Simulation summary

1. D022 Ni3Ta, under biaxial strain of +1.2% in the (100) plane: PET-OMat-S (machine-learned potential) energy relative to the unstrained structure 2.658 meV/atom, average of the two in-plane principal stresses (tension taken as positive) 2.800 GPa
2. titanium tungsten nitride TiWN2 (Pmmn): r2SCAN crystallographic density Dx 11.09 g/cm^3, mean NN distance 2.129 Å, lattice parameter a 2.868 Å, b lattice parameter 5.456 Å, lattice constant c 4.971 Å, average distance from the W site to its 6 nearest neighbors 2.132 Å
3. In2PAs (I-42d): PBEsol (remark: without LO-TO splitting) ω_max(Γ) 316 1/cm
4. gallium aluminum nitride GaAl7N8 (P3m1): HSE06 computed lowest direct bandgap 4.884 eV